h-boron nitride, N_B–B_N complex, at the measured lattice, charge +1, spin 1/2, about Cs symmetry, nucleus: B with 3 N at 1.37 to 1.45 Å, 1.45 Å from the atom with the most spin
functional: DD-PBE0 on HSE06 geometries
¹¹B isotropic HFCC: -9.41 MHz
A_dip(¹¹B) (A∥ = A_iso + 2A_dip): -1.64 MHz
CQ(¹¹B): 3.74 MHz
site spin magnetisation (Voronoi-cell integration): 0.017 electrons